{"formula": "ZnO", "case": "N_{O}, charge +2, spin 1/2, about Cs symmetry, nucleus: Zn with 4 O at 1.92 to 2.00 Å, 2.68 Å from the atom with the most spin", "xc": "r2SCAN on HSE06 geometries", "remark": "this charge is never the stable one", "⁶⁷Zn electric quadrupole coupling e²qQ/h [MHz]": 26.3, "N↑ − N↓ in the atom's Voronoi cell [electrons]": 0.003}